First-principles data

Task: estimate the DFT (r2SCAN) result for La3Cu4Ge2 (C2/m, monoclinic).
Answer: average volume of lanthanum atoms by Bader partitioning 22.5 Å3, average volume of copper atoms by Bader partitioning 19.1 Å3 and average volume of germanium atoms by Bader partitioning 25.5 Å3

Task: estimate the DFT (r2SCAN) result for MgIr2Al3 (Cmmm, orthorhombic).
Answer: reflectance at 450 nm 29 %, reflectance at 550 nm 40 %, reflectance at 633 nm 51 % and reflectance at 650 nm 53 %

Q: What does DFT (r2SCAN) give for NbCuAl (I4mm, tetragonal)?
A: The ρλ product along the least favorable axis is 37.5 ×10⁻¹⁶ Ω m².

Task: estimate the DFT (r2SCAN) result for NaLi2TaO4 (I-42m).
Answer: magnitude of C_Q(Li) 0.237 MHz, position of the highest-frequency peak in the lithium NQR spectrum 0.119 MHz, V_zz at the Ta nucleus 8.17 ×10²¹ V/m², Ta-site field-gradient asymmetry parameter 0.00, magnitude of C_Q(Ta) 626 MHz and position of the highest-frequency peak in the tantalum NQR spectrum 134 MHz